1. a-Si3N4 slab terminated by NH2 (4.3 nm⁻²) and NH (4.3 nm⁻²), reaction [C2H3O2]* + HfCp2Me2 → Me* + [C2H3O2]Hf(C5H5)2Me (HfCp2Me2 = bis(cyclopentadienyl)dimethylhafnium) at a full inhibitor layer of acetic acid (bound by AcOH + NH2* → C2H3O2* + NH3; 4.3 per nm²), less one molecule per cell,, simulation cell cross-section 1.16 nm²: HSE06-D3(BJ)//r²SCAN+rVV10 (remark: not checked against measurements; its edge-sharing tetrahedra may be unusually reactive; one patch of a glass that a learned potential made; the slab has a lower form) transition-state energy (relative to the separated reactants) 1.20 eV, activation barrier (from the adsorbed state) 2.14 eV, reaction energy (from the separated reactants to the adsorbed products) -1.59 eV, reaction energy (from the separated reactants to the separated products) -0.77 eV
2. a-SiO2 (4.1 OH/nm²), reaction [C2H3O2]* + Ta(NMe2)5 → NMe2* + [C2H3O2]Ta(NMe2)4 (Ta(NMe2)5 = pentakis(dimethylamido)tantalum) at a full inhibitor layer of acetic acid (bound by AcOH + OH* → C2H3O2* + H2O; 3.4 per nm²), simulation cell cross-section 1.45 nm²: ωB97M-V//r²SCAN+rVV10 (remark: not checked against measurements; from a constrained structure, not a true saddle; one patch of a glass that a learned potential made; the slab has a lower form) transition-state energy (relative to the separated reactants) 1.05 eV, activation barrier (from the adsorbed state) 1.95 eV
3. a-Al2O3 (7.2 OH/nm²), reaction [C6H6N]* + Mo(MeCp)(CO)2(NO) → [C6H6N]Mo(MeCp)(CO)(NO)* + CO (Mo(MeCp)(CO)2(NO) = dicarbonyl(methylcyclopentadienyl)(nitrosyl)molybdenum) at a full inhibitor layer of aniline (bound by aniline + OH* → C6H6N* + H2O; 4.5 per nm²), simulation cell cross-section 1.11 nm²: rev-vdW-DF2//r²SCAN+rVV10 (remark: not checked against measurements; from a constrained structure, not a true saddle; one patch of a glass that a learned potential made; the slab has a lower form) transition-state energy (relative to the separated reactants) 4.41 eV, activation barrier (from the adsorbed state) 4.93 eV
4. bare W(110) slab, reaction Mo(C6H6)2 → Mo(C6H6)* + C6H6* at a full inhibitor layer of acetic acid (bound by AcOH → C2H3O2* + ½ H2; 7.4 per nm²), simulation cell cross-section 1.48 nm²: r²SCAN+rVV10 (remark: not checked against measurements; a structure isn't fully relaxed; a surface atom is drawn up, over an unknown barrier; from a constrained structure, not a true saddle; includes a rearrangement of the surface; its electronic state is in doubt; the inhibitors move aside, over an unknown barrier) transition-state energy (relative to the separated reactants) 9.33 eV, shift of the transition-state energy by the inhibitor (inhibited less uninhibited surface, each at its best site) 13.03 eV
5. bare Ru(0001), reaction Hf(NMe2)4 → C8H23HfN4* + H* (by C-H scission; Hf(NMe2)4 = tetrakis(dimethylamido)hafnium) at a full inhibitor layer of methanesulfonic acid (bound by MeSO3H → CH3SO3* + ½ H2; 5.7 per nm²), 1.57 nm² cell: r²SCAN+rVV10 (remark: not checked against measurements; an inhibitor lifts off the surface, over an unknown barrier; includes a rearrangement of the surface; the inhibitors move aside, over an unknown barrier) transition-state energy (relative to the separated reactants) 0.21 eV, activation barrier (from the adsorbed state) 0.92 eV, shift of the transition-state energy by the inhibitor (inhibited less uninhibited surface, each at its best site) 3.79 eV
6. amorphous HfO2 with 6.7 OH per nm², reaction ZrCl4 → ZrCl3* + Cl*, 1.19 nm² cell: rev-vdW-DF2//r²SCAN+rVV10 (remark: r2SCAN+rVV10 missed its lab check on barriers; one patch of a glass that a learned potential made) transition-state energy (relative to the separated reactants) -1.35 eV